DFT results

amorphous indium gallium zinc oxide with an atomic ratio of In:Ga:Zn = 3:1:2, In atom (bonded to 6 O; to 5 O without the defect; 3.88 Å from the defect) at interstitial H (charge -1; as H on metal; nearest metals In at 1.8 Å, In at 2.0 Å, In at 2.8 Å, In at 3.0 Å and In at 3.4 Å); HSE06 on r2SCAN geometries (remark: such values missed their lab check, which had only other elements; a learned potential made the glass; usually not the lowest form at this charge; includes a lasting rearrangement of the glass); indium-115 quadrupolar coupling C_Q: 421 MHz
reaction Ru(C6H6)* + O* → Ru(cyclo[CCHCHCHCHCH])* + OH* on Ru(10-11); optB88-vdW//rev-vdW-DF2 (remark: this method puts whole depositions too far uphill); ΔE of reaction with adsorbates at infinite separation: 0.24 eV
substrate-free film with 6 layers of cations cut parallel to (001) from a theta-phase Al$_2$O$_3$ crystal (C2/m), indexed on a 11.8 × 2.9 × 5.6 Å cell, 2×1 cell, with 1 × (O replaced by 2 F) on each face per 34 Å² cell; r2SCAN on r2SCAN+rVV10 geometries (remark: not checked against measurements); surface energy γ (mean of both faces, relative to the crystal and free HF and H2O at 0 K): 0.83 J/m²; energy relative to the bulk α (corundum, R-3c) phase and free HF and H2O at 0 K: 202.7 meV per cation; energy of the crystal that it was cut from relative to the bulk α (corundum, R-3c) phase: 54.6 meV per cation; reaction energy ΔE$_r$ of the pristine film with HF, releasing H$_2$O, per O replaced by 2 F (negative if favourable): -3.566 eV; magnitude of the vacuum-level step across the film: 0.00 eV
C11b WSi$_2$ (314) twin boundary; LAK + Landauer transport (remark: the same calculation in r2SCAN missed its lab check on pure metals' clean boundaries; sensitive to the cell, as the crystal has few channels); ASR (area-specific resistance): 7.94 fΩ m²; 1 − T̄ (T̄ = mean electron transmission probability): 53.1 %; Landauer conductance per unit area: 0.06687 ×10¹⁵ S/m²